Task: estimate the scalar-relativistic r2SCAN result for an isolated neutral Al–W atom pair (lowest state found, φ defined by V(r) = (Z_1Z_2e²/4πε_0r)φ(r)) (remark: not checked against measurements).
Answer: screening function χ at an internuclear separation of 0.25 Å 0.164, screening function χ at an internuclear separation of 0.3 Å 0.125, screening function χ at an internuclear separation of 0.35 Å 0.0972, screening function χ at an internuclear separation of 0.4 Å 0.0773, screening function χ at an internuclear separation of 0.45 Å 0.0621 and screening function χ at an internuclear separation of 0.5 Å 0.0499

Task: estimate the scalar-relativistic r2SCAN result for a system of two uncharged As atoms in free space (lowest state found, φ defined by V(r) = (Z_1Z_2e²/4πε_0r)φ(r)) (remark: not checked against measurements).
Answer: screening function χ at an internuclear separation of 0.6 Å 0.0373, screening function χ at an internuclear separation of 0.7 Å 0.0248, screening function χ at an internuclear separation of 0.8 Å 0.0160, screening function χ at an internuclear separation of 0.9 Å 0.0107, screening function χ at an internuclear separation of 1 Å 0.00737 and screening function χ at an internuclear separation of 1.1 Å 0.00512

Q: What does scalar-relativistic r2SCAN give for an isolated neutral B–As atom pair (lowest state found, φ defined by V(r) = (Z_1Z_2e²/4πε_0r)φ(r)) (remark: not checked against measurements)?
A: The screening function χ at an internuclear separation of 0.8 Å is 0.0248, the screening function χ at an internuclear separation of 0.9 Å is 0.0176, the screening function χ at an internuclear separation of 1 Å is 0.0123, the screening function χ at an internuclear separation of 1.1 Å is 0.00804, the screening function χ at an internuclear separation of 1.2 Å is 0.00476 and the screening function χ at an internuclear separation of 1.3 Å is 0.00231.

Q: What does scalar-relativistic r2SCAN give for an isolated neutral Cr–Rh atom pair (lowest state found, φ defined by V(r) = (Z_1Z_2e²/4πε_0r)φ(r)) (remark: not checked against measurements)?
A: The screening function χ at an internuclear separation of 0.25 Å is 0.177, the screening function χ at an internuclear separation of 0.3 Å is 0.138, the screening function χ at an internuclear separation of 0.35 Å is 0.108, the screening function χ at an internuclear separation of 0.4 Å is 0.0859, the screening function χ at an internuclear separation of 0.45 Å is 0.0693 and the screening function χ at an internuclear separation of 0.5 Å is 0.0566.

Q: What does scalar-relativistic r2SCAN give for an isolated neutral F–Ni atom pair (lowest state found, φ defined by V(r) = (Z_1Z_2e²/4πε_0r)φ(r)) (remark: not checked against measurements)?
A: The screening function χ at an internuclear separation of 1.5 Å is -0.00149.

Q: What does scalar-relativistic r2SCAN give for an isolated neutral Co–Cs atom pair (lowest state found, φ defined by V(r) = (Z_1Z_2e²/4πε_0r)φ(r)) (remark: not checked against measurements; r2SCAN's free Co atom has a configuration that isn't the lowest in CCSD(T))?
A: The screening function χ at an internuclear separation of 1 Å is 0.00707, the screening function χ at an internuclear separation of 1.1 Å is 0.00480, the screening function χ at an internuclear separation of 1.2 Å is 0.00328, the screening function χ at an internuclear separation of 1.3 Å is 0.00223, the screening function χ at an internuclear separation of 1.4 Å is 0.00151 and the screening function χ at an internuclear separation of 1.5 Å is 0.00100.

Task: estimate the scalar-relativistic r2SCAN result for an isolated neutral K–Sr atom pair (lowest state found, φ defined by V(r) = (Z_1Z_2e²/4πε_0r)φ(r)) (remark: not checked against measurements).
Answer: screening function χ at an internuclear separation of 0.25 Å 0.190, screening function χ at an internuclear separation of 0.3 Å 0.149, screening function χ at an internuclear separation of 0.35 Å 0.121, screening function χ at an internuclear separation of 0.4 Å 0.0986, screening function χ at an internuclear separation of 0.45 Å 0.0786 and screening function χ at an internuclear separation of 0.5 Å 0.0637

Q: What does scalar-relativistic r2SCAN give for an isolated pair of neutral Cu and W atoms (lowest electronic state found, the interaction energy over the bare nuclei's repulsion) (remark: not checked against measurements)?
A: The screening function χ at an internuclear separation of 0.35 Å is 0.0860, the screening function χ at an internuclear separation of 0.4 Å is 0.0662, the screening function χ at an internuclear separation of 0.45 Å is 0.0520, the screening function χ at an internuclear separation of 0.5 Å is 0.0414, the screening function χ at an internuclear separation of 0.6 Å is 0.0265 and the screening function χ at an internuclear separation of 0.7 Å is 0.0167.

Q: What does scalar-relativistic r2SCAN give for an isolated neutral P–Lu atom pair (lowest state found, φ defined by V(r) = (Z_1Z_2e²/4πε_0r)φ(r)) (remark: not checked against measurements)?
A: The screening function χ at an internuclear separation of 2 Å is -0.000275 and the screening function χ at an internuclear separation of 2.2 Å is -0.000435.

Q: What does scalar-relativistic r2SCAN give for an isolated pair of neutral He and I atoms (lowest electronic state found, the interaction energy over the bare nuclei's repulsion) (remark: not checked against measurements)?
A: The screening function χ at an internuclear separation of 2.4 Å is 0.000380, the screening function χ at an internuclear separation of 2.6 Å is 0.000202, the screening function χ at an internuclear separation of 2.8 Å is 0.000104 and the screening function χ at an internuclear separation of 3 Å is 5.18e-05.

Task: estimate the scalar-relativistic r2SCAN result for an isolated neutral He–La atom pair (lowest state found, φ defined by V(r) = (Z_1Z_2e²/4πε_0r)φ(r)) (remark: not checked against measurements; r2SCAN's free La atom has a configuration that isn't the lowest in CCSD(T)).
Answer: screening function χ at an internuclear separation of 3.25 Å 0.000110

Task: estimate the scalar-relativistic r2SCAN result for an isolated neutral As–Cd atom pair (lowest state found, φ defined by V(r) = (Z_1Z_2e²/4πε_0r)φ(r)) (remark: not checked against measurements).
Answer: screening function χ at an internuclear separation of 2.2 Å 4.44e-05, screening function χ at an internuclear separation of 2.4 Å -1.53e-05 and screening function χ at an internuclear separation of 2.6 Å -4.3e-05

Q: What does scalar-relativistic r2SCAN give for an isolated neutral Au–Tl atom pair (lowest state found, φ defined by V(r) = (Z_1Z_2e²/4πε_0r)φ(r)) (remark: not checked against measurements; lacks spin-orbit coupling, which matters here)?
A: The screening function χ at an internuclear separation of 1.2 Å is 0.00213, the screening function χ at an internuclear separation of 1.3 Å is 0.00151, the screening function χ at an internuclear separation of 1.4 Å is 0.00107, the screening function χ at an internuclear separation of 1.5 Å is 0.000738, the screening function χ at an internuclear separation of 1.6 Å is 0.000496 and the screening function χ at an internuclear separation of 1.8 Å is 0.000192.

Task: estimate the scalar-relativistic r2SCAN result for an isolated neutral Hf–Pt atom pair (lowest state found, φ defined by V(r) = (Z_1Z_2e²/4πε_0r)φ(r)) (remark: not checked against measurements; lacks spin-orbit coupling, which matters here).
Answer: screening function χ at an internuclear separation of 1.1 Å 0.00231, screening function χ at an internuclear separation of 1.2 Å 0.00153, screening function χ at an internuclear separation of 1.3 Å 0.000996, screening function χ at an internuclear separation of 1.4 Å 0.000629, screening function χ at an internuclear separation of 1.5 Å 0.000371 and screening function χ at an internuclear separation of 1.6 Å 0.000192

Task: estimate the scalar-relativistic r2SCAN result for an isolated pair of neutral He and Si atoms (lowest electronic state found, the interaction energy over the bare nuclei's repulsion) (remark: not checked against measurements).
Answer: screening function χ at an internuclear separation of 0.25 Å 0.289, screening function χ at an internuclear separation of 0.3 Å 0.246, screening function χ at an internuclear separation of 0.35 Å 0.215, screening function χ at an internuclear separation of 0.4 Å 0.188, screening function χ at an internuclear separation of 0.45 Å 0.163 and screening function χ at an internuclear separation of 0.5 Å 0.139

Q: What does scalar-relativistic r2SCAN give for a system of two uncharged Sb atoms in free space (lowest state found, φ defined by V(r) = (Z_1Z_2e²/4πε_0r)φ(r)) (remark: not checked against measurements)?
A: The screening function χ at an internuclear separation of 0.35 Å is 0.0889, the screening function χ at an internuclear separation of 0.4 Å is 0.0710, the screening function χ at an internuclear separation of 0.45 Å is 0.0581, the screening function χ at an internuclear separation of 0.5 Å is 0.0479, the screening function χ at an internuclear separation of 0.6 Å is 0.0326 and the screening function χ at an internuclear separation of 0.7 Å is 0.0223.

Task: estimate the scalar-relativistic r2SCAN result for an isolated neutral Si–Tc atom pair (lowest state found, φ defined by V(r) = (Z_1Z_2e²/4πε_0r)φ(r)) (remark: not checked against measurements).
Answer: screening function χ at an internuclear separation of 0.5 Å 0.0658, screening function χ at an internuclear separation of 0.6 Å 0.0448, screening function χ at an internuclear separation of 0.7 Å 0.0320 and screening function χ at an internuclear separation of 0.8 Å 0.0232

Task: estimate the scalar-relativistic r2SCAN result for an isolated pair of neutral Sr and Ba atoms (lowest electronic state found, the interaction energy over the bare nuclei's repulsion) (remark: not checked against measurements).
Answer: screening function χ at an internuclear separation of 0.8 Å 0.0163, screening function χ at an internuclear separation of 0.9 Å 0.0119, screening function χ at an internuclear separation of 1 Å 0.00893, screening function χ at an internuclear separation of 1.1 Å 0.00683, screening function χ at an internuclear separation of 1.2 Å 0.00524 and screening function χ at an internuclear separation of 1.3 Å 0.00404

Task: estimate the scalar-relativistic r2SCAN result for an isolated neutral Kr–Ba atom pair (lowest state found, φ defined by V(r) = (Z_1Z_2e²/4πε_0r)φ(r)) (remark: not checked against measurements).
Answer: screening function χ at an internuclear separation of 2.4 Å 0.000211, screening function χ at an internuclear separation of 2.6 Å 0.000117, screening function χ at an internuclear separation of 2.8 Å 6.54e-05, screening function χ at an internuclear separation of 3 Å 3.88e-05, screening function χ at an internuclear separation of 3.25 Å 2.34e-05 and screening function χ at an internuclear separation of 3.5 Å 1.67e-05

Q: What does scalar-relativistic r2SCAN give for an isolated neutral Sr–Sn atom pair (lowest state found, φ defined by V(r) = (Z_1Z_2e²/4πε_0r)φ(r)) (remark: not checked against measurements)?
A: The screening function χ at an internuclear separation of 0.3 Å is 0.122, the screening function χ at an internuclear separation of 0.35 Å is 0.0979, the screening function χ at an internuclear separation of 0.4 Å is 0.0778, the screening function χ at an internuclear separation of 0.45 Å is 0.0620, the screening function χ at an internuclear separation of 0.5 Å is 0.0505 and the screening function χ at an internuclear separation of 0.6 Å is 0.0350.

Q: What does scalar-relativistic r2SCAN give for an isolated neutral Be–Xe atom pair (lowest state found, φ defined by V(r) = (Z_1Z_2e²/4πε_0r)φ(r)) (remark: not checked against measurements)?
A: The screening function χ at an internuclear separation of 0.9 Å is 0.0247, the screening function χ at an internuclear separation of 1 Å is 0.0193, the screening function χ at an internuclear separation of 1.1 Å is 0.0151, the screening function χ at an internuclear separation of 1.2 Å is 0.0117, the screening function χ at an internuclear separation of 1.3 Å is 0.00901 and the screening function χ at an internuclear separation of 1.4 Å is 0.00689.

Task: estimate the scalar-relativistic r2SCAN result for an isolated pair of neutral Li and S atoms (lowest electronic state found, the interaction energy over the bare nuclei's repulsion) (remark: not checked against measurements).
Answer: screening function χ at an internuclear separation of 1.2 Å 0.0123, screening function χ at an internuclear separation of 1.3 Å 0.00732, screening function χ at an internuclear separation of 1.4 Å 0.00323, screening function χ at an internuclear separation of 1.5 Å -1.34e-05 and screening function χ at an internuclear separation of 1.6 Å -0.00253

Q: What does scalar-relativistic r2SCAN give for an isolated neutral Be–V atom pair (lowest state found, φ defined by V(r) = (Z_1Z_2e²/4πε_0r)φ(r)) (remark: not checked against measurements; r2SCAN's free V atom has a configuration that isn't the lowest in CCSD(T))?
A: The screening function χ at an internuclear separation of 0.6 Å is 0.0654, the screening function χ at an internuclear separation of 0.7 Å is 0.0457, the screening function χ at an internuclear separation of 0.8 Å is 0.0308, the screening function χ at an internuclear separation of 0.9 Å is 0.0206, the screening function χ at an internuclear separation of 1 Å is 0.0140 and the screening function χ at an internuclear separation of 1.1 Å is 0.00993.

Task: estimate the scalar-relativistic r2SCAN result for an isolated neutral Ag–Pt atom pair (lowest state found, φ defined by V(r) = (Z_1Z_2e²/4πε_0r)φ(r)) (remark: not checked against measurements).
Answer: screening function χ at an internuclear separation of 0.9 Å 0.00762 and screening function χ at an internuclear separation of 1 Å 0.00527